Computed values

When an O atom (bonded to 3 Ga; 3.92 Å from the defect) at an O vacancy holding two H (charge 0; as two H on metals; the missing O was bonded to 2 In, 1 Ga and 1 Zn; nearest metals Ga at 1.7 Å, Zn at 2.0 Å, In at 2.2 Å, In at 2.6 Å and Zn at 3.3 Å) in amorphous InGaZnO4 (cooled at 3 K/ps) is calculated with r2SCAN (remark: not checked against measurements; a learned potential made the glass; with the core hole its sign may differ), the O 1s binding energy shift without final-state effects, relative to the O average in the defect-free film is 0.23 eV and the initial-state oxygen 1s core-electron binding energy minus that of the same atom without the defect is 0.00 eV.
When a C atom (bonded to 3 H and N; C-N 1.48 Å; one of 5 alike) of intact adsorbed HfCp(NMe2)3 on Mo(110) with one threefold-site O atom per two top-layer Mo atoms (2×1 periodicity) (adsorbate coverage of 0.89 per nm²) is calculated with r²SCAN ΔSCF on r²SCAN+rVV10 geometries (remark: not checked against measurements; at best metastable, as a reacted form is lower), the shift in carbon 1s binding energy from that of carbon bonded to 3 H and N in cyclopentadienyltris(dimethylamido)hafnium vapour, on adding the work function of the surface without the adsorbate is -0.49 eV, the initial-state part of the C 1s shift (relative to C bonded to 3 H and N in gaseous HfCp(NMe2)3, after adding the adsorbate-free surface's work function) is 1.55 eV and the final-state (screening) part of the C 1s shift (relative to C bonded to 3 H and N in gaseous HfCp(NMe2)3, after adding the adsorbate-free surface's work function) is -2.04 eV.
When the gas-phase dissociative electron attachment e⁻ + toluene → CH2Ph⁻ + H is calculated with PBE0-D3(BJ)//ωB97X-D3(BJ) (remark: not checked against measurements), the thermochemical threshold at 0 K is 2.85 eV.
When the reaction O-[C6H11]* + Hf(NMe2)4 → O-Hf(NMe2)3* + [C6H11]NMe2 (Hf(NMe2)4 = tetrakis(dimethylamido)hafnium) at a full inhibitor layer of 3-hexyne (bound by hexyne + H* → C6H11*; 2.5 per nm²), less one molecule per cell, on amorphous HfO₂ with 6.7 OH/nm² (1.19 nm² of surface per supercell) is calculated with r²SCAN+rVV10 (remark: not checked against measurements; one patch of a glass that a learned potential made; the separated products may be too high), the reaction energy from the separated reactants to the separated products is -1.07 eV.
When P_Al substitutional defect at the coincidence-site interface of NiAl(110) and Ta-terminated WC-structured TaN(0001) (one solute atom per 1.51 nm², with TaN strained 1.5% and -0.6% to fit a 13:20 surface-cell match at 16.1° rotation) is calculated with r2SCAN (remark: not checked against measurements; an idealized interface, with no sites tried inside the TaN), the solute binding energy at the most stable site relative to a substitutional site in bulk NiAl, negative if bound is -1.70 eV.
We ran r2SCAN on monoclinic (P21/c) ZrO2 with La on 12.5% of the cation sites and compensating vacancies on 3.12% of the O sites, with the dopants clustered on neighbouring sites (unstrained Zr₂₈La₄O₆₂ supercell) (remark: not checked against measurements; a more distorted form of the stress-free monoclinic phase is lower) and found that its shortest lattice parameter of the pseudocubic cell is 5.222 Å, its pseudocubic lattice parameter bpc, with apc ≤ bpc ≤ cpc is 5.256 Å and its longest pseudocubic lattice parameter is 5.412 Å.
When H in an interstitial position in iridium (Ir) (Fm3̄m, #225) (alternative low-energy site, H coordinated by 4 Ir, 1.67 Å from the nearest ideal Ir position) is calculated with r2SCAN, the QTAIM atomic charge q(H) is -0.16 e and the volume of the H atom's Bader basin is 2.2 Å^3.
We ran HSE06 on r²SCAN geometries on InGaZnO4 (R3m) with Hf on 11.1% of the Zn sites (1.4×10²¹ cm⁻³) (crystal with Ga and Zn in separate layers, periodic array of neutral dopants, at the undoped r2SCAN lattice, no spin-orbit coupling) (remark: this method missed its lab check) and found that its c-axis optical effective mass of the undoped host at the same electron density in the rigid-band approximation is 1.05 m_e and its optical effective mass normal to c of the undoped host at the same electron density in the rigid-band approximation is 0.514 m_e.
When the reaction O-H* + MoO2Cl2 → O-MoO2Cl* + HCl at a full inhibitor layer of methanesulfonic acid (bound by MeSO3H + OH* → CH3SO3* + H2O; 3.4 per nm²) on amorphous SiO2 with 4.1 OH per nm² (1.45 nm² cell) is calculated with optB88-vdW//r²SCAN+rVV10 (remark: not checked against measurements; one patch of a glass that a learned potential made; the slab has a lower form), the ΔE‡ relative to the separated reactants is 1.32 eV, the energy barrier with respect to the adsorbed state is 2.03 eV, the ΔE_rxn (separated reactants → adsorbed products) is 0.15 eV and the reaction energy from the separated reactants to the separated products is 0.54 eV.
We ran r²SCAN+rVV10 on Ruddlesden-Popper Sr5Ti4O13 ((001) film at -3% biaxial strain, space group Ccce) (remark: not checked against measurements) and found that its calculated bandgap is 2.56 eV.
We ran r²SCAN+rVV10 on the short-circuited TiN(111)/wz-Al₀.₆₇Sc₀.₃₃N(0001)/TiN(111) heterostructure with each electrode terminated by its Ti plane (8 cation planes thick, ordered alloy with zigzag chains of the rarer cation, rock-salt TiN strained to fit the film, single domain, with 1/3 N added for each outermost cation at its top interface, polarized away from the top interface, at the interface that the polarization points toward) (remark: not checked against measurements; the electrode is strained by up to 5.6%; an interface reacted) and found that its number of contacts from film Sc to electrode Ti, normalized by interface area is 25.3 per nm², its d_min(Sc_film–Ti_electrode) is 2.77 Å, its mean contact distance d(Sc_film–Ti_electrode) is 3.69 Å, its number of contacts from film Al to electrode Ti, normalized by interface area is 21.7 per nm², its d_min(Al_film–Ti_electrode) is 3.02 Å and its mean contact distance d(Al_film–Ti_electrode) is 3.04 Å.
We ran ωB97M-V/SMD//B3LYP-D4 with 12 explicit outer waters on aqueous C6H4O2²⁻ (singlet; ligand, in any protonation state: catecholate) and found that its ⟨Σq_IAO⟩ of the outer waters is -0.67 e.